First-principles data

crystal  space group  system  method  remark  result  experimental value
Co1 Fe1 Ni1 (110) surface  P4/mmm  3.5 Å thick film  r2SCAN  -  mean distance to the nearest neighbour 2.408 Å; distance between the film's outermost nuclei 1.917 Å; shortest distance between two atoms 2.350 Å  -
C1 Hf1 N1 Nb1 (11-20) surface  P3m1  7.8 Å thick film  HSE06  doubtful: it includes the strain energy of another functional's geometry  surface energy 3.12 J/m²  -
Ca2NbNi3As4  P-4m2  neutral As vacancy (site 3 of 3), 30-atom cell, from the pure elements  r2SCAN  -  formation energy 4.08 eV  -
Al5 As1 In1 Sb5  P3m1  -  r²SCAN+rVV10  -  calculated widest gap near the Fermi level 0.837 eV; calculated gap between filled and empty levels 0.837 eV  -
V3Cr3Ge2  R32  -  LDA  -  density of states within about 0.2 eV of the Fermi level 0.492 states/eV per atom  -
Ag2 Se1 Si1 Te2  Cmc21  -  PBEsol  -  lowest optical phonon at the zone centre (negative if imaginary) 22.70 cm⁻¹  -
Au1 Ba2 Mg1  R3m  Pb replacing Mg (PbMg), substitution level 1/7  HSE06  -  density of states within about 0.4 eV of the Fermi level 0.775 states/eV per atom  -
S8 Sn3 Ti1  R-3m  neutral interstitial Ti (Ti_{i}), 24-atom supercell, elemental reference states  r2SCAN  doubtful: a label or description may not fit the structure that was computed  formation energy -3.31 eV  -
La2PdZnAs2O2  P-4m2  neutral La vacancy, 32-atom cell  r²SCAN+SOC  -  density of states within about 0.4 eV of the Fermi level 0.356 states/eV per atom  -
Sb2 Si1 Zn1 (110) surface  I-42d  6.4 Å thick film  HSE06  doubtful: it includes the strain energy of another functional's geometry  surface energy 0.61 J/m²  -
Co1 Ni4  R-3m  -  r2SCAN  -  magnetic moment 0.96 μB per atom  -
Cu1 Ni2 Ru2 (110) surface  I4/mmm  7.4 Å thick film  r2SCAN  -  density of states within about 0.2 eV of the Fermi level 1.120 states/eV per atom  -
B2 ScZn (110) surface  Pm-3m  7.0 Å thick film  r2SCAN  -  work function 4.01 eV  -
MnFe2Ni3  Amm2  (110) surface, 4.9 Å film  PBEsol  -  mean distance to the nearest neighbour 2.379 Å; distance between the film's outermost nuclei 3.774 Å; shortest distance between two atoms 2.308 Å  -
indium dibromide (001) surface  Pnna  15.5 Å thick film  r²SCAN+SOC  -  ionization energy 6.86 eV  -
cubic perovskite lead metagermanate  -  -  PBEsol  -  density of states within about 0.4 eV of the Fermi level 0.151 states/eV per atom; shear modulus (Hill average) 112.9 GPa; Young's modulus (Hill average) 280.2 GPa; elastic constant C11 285.4 GPa; elastic constant C12 127.1 GPa; elastic constant C44 143.3 GPa  -
TiCo  Cmcm  -  r2SCAN  -  lattice constant a 2.943 Å; lattice constant b 17.71 Å; lattice constant c 4.001 Å; density 6.805 g/cm³; mean distance to the nearest neighbour 2.424 Å; shortest distance between two atoms 2.387 Å  -
Au2Ga2Sn  P63/mmc  (0001) surface, 12.8 Å film  HSE06  -  calculated band gap 0.00 eV  -
Co1 Ni1 Pt4 (110) surface  P4/mmm  7.7 Å thick film  PBEsol  -  magnetic moment 0.61 μB per atom  -
Cr4 Ga1 (110) surface  I4/m  9.0 Å thick film  HSE06  -  density of states within about 0.2 eV of the Fermi level 0.287 states/eV per atom  -
Fe4 Mn1 Sc1  F-43m  neutral antisite Fe on the Mn sublattice (FeMn), 24-atom supercell, elemental reference states  MACE-MPA-0 (machine-learned potential)  -  formation energy 0.19 eV  -
Al1 As5 Ga4  I-4  -  GLLB-SC  -  calculated band gap 1.37 eV  Al0.2Ga0.8As (alloy, F-43m): band gap = 1.76 eV (film, low temperature, -400 mV bias, photocurrent onset)
S2 Sc5 (001) surface  C2/c  12.4 Å thick film  PBEsol  -  surface energy 1.36 J/m²  -
C3 Si2 Ta1  Cmc21  -  r²SCAN+SOC  -  density of states within about 0.4 eV of the Fermi level 0.235 states/eV per atom  -
Cr1 K1 Te2  R-3m  -  r2SCAN  -  density 4.846 g/cm³; mean distance to the nearest neighbour 2.970 Å; mean distance from K to its 12 nearest neighbours 3.819 Å  -
TiGeO4  I-4m2  (100) surface, 5.6 Å film  r2SCAN  -  calculated band gap 2.66 eV  -
Ba4 O10 Ti3  Fmm2  vanadium replacing Ti (site 1 of 2), substitution level 1/6  Hartree-Fock  -  net spin moment of the cell 1 μB; largest spin moment on one atom 0.904 μB  -
Ba2 O6 Ta1 Zr1  Fm-3m  -  LDA  -  bulk modulus 191 GPa  -
CdSe  -  (10-10) film, about 11 Å thick, with Te for the outermost Se  HSE06@PBE  -  calculated band gap 1.46 eV  -
C4 Hf1 Mo1 Ta2  C2/m  -  PBEsol  -  density of states within about 0.2 eV of the Fermi level 0.389 states/eV per atom; shear modulus (Hill average) 206.0 GPa; Young's modulus (Hill average) 508.5 GPa; Poisson's ratio (Hill average) 0.234; longitudinal speed of sound in a polycrystal 6.785 km/s; transverse speed of sound in a polycrystal 3.998 km/s  -
potassium hexafluoroiridate(V)  R-3m  (11-20) face, 15.2 Å thick film  mBEEF  -  ionization energy 7.68 eV  -
CZTSe  I-42m  Sc replacing Cu (ScCu), substitution level 1/10  HSE12  doubtful  calculated widest gap near the Fermi level 0.793 eV  undoped Cu2ZnSnSe4 (kesterite, I-4): band gap = 1.0 eV (approximate value)